Sc₄Rh₈Zn₂AlGa (I4/mmm) / PET-OMat-S (machine-learned potential) / lowest optical phonon at the zone centre (negative if imaginary): 109.2 cm⁻¹
SrPdGa (P-62m) / DFT (PBEsol) / lowest optical phonon at the zone centre (negative if imaginary): 51.51 cm⁻¹
W₃Co₂Al₃ (P6̄2m) / PET-OMat-S (machine-learned potential) / lowest optical phonon at the zone centre (negative if imaginary): 91.03 cm⁻¹
Ir₆LiAl₅ (Cmmm) / PET-MAD-S 1.6 (machine-learned potential) / lowest optical phonon at the zone centre (negative if imaginary): 103.4 cm⁻¹
LaNiRuSn₂ (P4/nmm) / PET-OMat-S (machine-learned potential) / lowest optical phonon at the zone centre (negative if imaginary): 48.16 cm⁻¹
MgScPdNi (F-43m) / PET-OMat-S (machine-learned potential) / lowest optical phonon at the zone centre (negative if imaginary): 108.0 cm⁻¹
BeMg₄Te₅ (I4̄) / DFT (PBEsol) / lowest optical phonon at the zone centre (negative if imaginary): 58.88 cm⁻¹ / mean electronic relative permittivity: 6.035 / long-wavelength refractive index (mean over directions): 2.457 / birefringence (extraordinary less ordinary index): 0.005
SrInAgSSe₂ (Cmcm) / SevenNet-0 (machine-learned potential) / lowest optical phonon at the zone centre (negative if imaginary): -49.73 cm⁻¹
LaRhPtSi₂ (P4/nmm) / DFT (PBEsol) / lowest optical phonon at the zone centre (negative if imaginary): 86.33 cm⁻¹
gamma-TiAl, [110] axis strained uniaxially by +1.5% / DFT (PBEsol) / lowest optical phonon at the zone centre (negative if imaginary): 265.0 cm⁻¹
HfNi₂Zn (P4/mmm) / DFT (PBEsol) / lowest optical phonon at the zone centre (negative if imaginary): 114.9 cm⁻¹
Fe₂Se₃ (R3̄) / MACE-MPA-0 (machine-learned potential) / lowest optical phonon at the zone centre (negative if imaginary): 76.02 cm⁻¹
CeCoNiP₂ (P4/nmm) / SevenNet-l3i5 (machine-learned potential) / lowest optical phonon at the zone centre (negative if imaginary): 66.78 cm⁻¹
V5Ge (P-62m) / DFT (PBEsol) / lowest optical phonon at the zone centre (negative if imaginary): -74.62 cm⁻¹
Re₂SSeTe₂ (P3m1) / rVV10 / lowest optical phonon at the zone centre (negative if imaginary): 10.49 cm⁻¹
BeZn₄Te₅ (I4̄) / PET-MAD-S 1.6 (machine-learned potential) / lowest optical phonon at the zone centre (negative if imaginary): 68.76 cm⁻¹
BaSrCa₂Sb₂O (I4mm) / SevenNet-l3i5 (machine-learned potential) / lowest optical phonon at the zone centre (negative if imaginary): 53.61 cm⁻¹
CuC₂N₃ (Cmcm) / rVV10 / lowest optical phonon at the zone centre (negative if imaginary): 10.92 cm⁻¹
Ag₂MgZrSeS₃ (Pm) / DFT (PBEsol) / lowest optical phonon at the zone centre (negative if imaginary): 27.23 cm⁻¹
Cd₂GePbP₄ (I4̄) / SevenNet-0 (machine-learned potential) / lowest optical phonon at the zone centre (negative if imaginary): 48.50 cm⁻¹
Fe₄Rh₅Zn (P4/mmm) / MACE-MPA-0 (machine-learned potential) / lowest optical phonon at the zone centre (negative if imaginary): 68.39 cm⁻¹
SiO2 (I41/amd), -0.5% uniaxial strain along [100] / r2SCAN meta-GGA / lowest optical phonon at the zone centre (negative if imaginary): -36.77 cm⁻¹ / mean electronic relative permittivity: 1.819 / long-wavelength refractive index (mean over directions): 1.349; vs observed: unstrained SiO2 (phase not stated): electronic permittivity 2.37; unstrained SiO2 (quartz, P3121): refractive index 1.553 (at 589.3 nm, 293 K)
Zn6S2SeTe3 (P3m1) / PET-OMat-S (machine-learned potential) / lowest optical phonon at the zone centre (negative if imaginary): 26.38 cm⁻¹
In₂B₃AsSb₄ (R3m) / PET-OMat-S (machine-learned potential) / lowest optical phonon at the zone centre (negative if imaginary): 29.46 cm⁻¹
C2H6Cl2SO (P21), at 6 GPa / PET-MAD-S 1.6+D3(BJ) (machine-learned potential) / lowest optical phonon at the zone centre (negative if imaginary): 56.61 cm⁻¹
C₆H₃F₅O₃Se (P1̄), 1 GPa / r2SCAN+D3(BJ) / lowest optical phonon at the zone centre (negative if imaginary): 18.40 cm⁻¹
C₁₄H₁₄B₂N₂O₁₂Pt (P1̄), 4.5 GPa / r2SCAN+D3(BJ) / lowest optical phonon at the zone centre (negative if imaginary): 44.72 cm⁻¹
ScAuPb5 (P4/mmm) / DFT (PBEsol) / lowest optical phonon at the zone centre (negative if imaginary): 32.97 cm⁻¹
Pd₆NiSn (P4/mmm) / PET-OMat-S (machine-learned potential) / lowest optical phonon at the zone centre (negative if imaginary): 44.43 cm⁻¹
Sn₃InO (Cmcm) / MACE-MPA-0 (machine-learned potential) / lowest optical phonon at the zone centre (negative if imaginary): -198.1 cm⁻¹
SbAl₂NAs₂ (Imm2) / SevenNet-l3i5 (machine-learned potential) / lowest optical phonon at the zone centre (negative if imaginary): 66.47 cm⁻¹
WAsS₅ (C2/c) / MACE-MPA-0 (machine-learned potential) / lowest optical phonon at the zone centre (negative if imaginary): -113.5 cm⁻¹